When ThWB<sub>4</sub> (thorium tungsten boride) (Cmmm) is calculated with r2SCAN, the real part of the dielectric function at 633 nm is 9.0 and the imaginary part of the dielectric function at 633 nm is 16.